Simulation summary

| Compound | Space group | Method | Shear modulus (VRH average) [GPa] | Hill Young's modulus EH [GPa] | Poisson's ratio (Voigt–Reuss–Hill average) | Longitudinal sound velocity vl (polycrystalline) [km s⁻¹] | Transverse elastic wave velocity in the polycrystal [km s⁻¹] | Debye temperature from elastic constants [K] |
|---|---|---|---|---|---|---|---|---|
| YIn2Sc3N6 | P2/m, #10 | PET-OMAD-S (machine-learned potential) | 116.0 | 287.8 | 0.240 | 7.455 | 4.361 | 625.6 |